Calculated properties

Q: What does hybrid DFT (HSE06) give for wurtzite AlN (space group P63mc)?
A: The d(N–Al) for the 3 closest Al atoms is 1.89 Å, the N–Al stretching force constant for the 3 nearest Al neighbors is 8.8 eV/Å², the interatomic distance r(N–Al) to the 4th closest Al atom is 1.90 Å and the bond-stretching force constant k between N and its 4th closest Al atom is 7.9 eV/Å².

Q: What does hybrid DFT (HSE06) give for a N-for-Sb substitution (N(Sb)) in aluminum antimonide (space group F4̄3m, no. 216) (neutral)?
A: The d(N–Al) for the 4 closest Al atoms is 2.06 Å and the N–Al stretching force constant for the 4 nearest Al neighbors is 2.4 eV/Å².